When CdSn5S6 (Pm) (+1.5% biaxial strain in the (010) plane) is calculated with LDA, the computed band gap E_g is 0.48 eV.
We ran PET-OMat-S (machine-learned potential) on Ge5Si3 (P3m1) (-3.6% uniaxial deformation along [0001], cell otherwise fixed) and found that its lowest optical phonon frequency at Γ (imaginary shown as negative) is 51.84 cm⁻¹.
When MgCo2O4 (magnesium cobaltite) (Pmmn) is calculated with rev-vdW-DF2, the computed band gap E_g is 0.68 eV.
We ran PET-OMat-S (machine-learned potential) on AlWN2 (Imm2) and found that its ΔE_f is -0.39 eV atom⁻¹.